Computed values

r2SCAN meta-GGA predicts that P at the Σ13 (510)[001] symmetric tilt grain boundary in fcc Cu (most stable site, one solute atom per 0.98 nm²) has a nearest Cu neighbour distance from the P solute of 2.25 angstrom, a Bader charge on the P solute atom of -0.56 e and a P solute Voronoi volume of 11.6 Å3.